First-principles data

[HSE06 hybrid DFT] Li8Sb2O9 in C2/m: theoretical band gap Eg = 4.2 eV
[GGA-PBEsol] Co8NbS8 in Fm-3m: formation energy per atom = -0.5 eV atom⁻¹